Calculated properties

formula; case; theory; remark; Bader charge of the reacting Si atom at the transition state [e]; Bader charge of the reacting O atom at the transition state [e]; Bader charge of the reacting Mo atom at the transition state [e]; Bader charge of the reacting N atom at the transition state [e]
amorphous SiO2 with 4.1 OH per 100 Å² of surface; "reaction [C2H3O2]* + Mo(NtBu)2(NMe2)2 → NMe2* + [C2H3O2]Mo(NtBu)2(NMe2) (Mo(NtBu)2(NMe2)2 = bis(tert-butylimido)bis(dimethylamido)molybdenum) at a full inhibitor layer of acetic acid (bound by AcOH + OH* → C2H3O2* + H2O; 3.4 per nm²), less one molecule per cell,, 1.45 nm² cell"; r²SCAN+rVV10; "an unconfirmed saddle; one patch of a glass that a learned potential made; the slab has a lower form"; 3.27; -1.33; 2.28; -1.43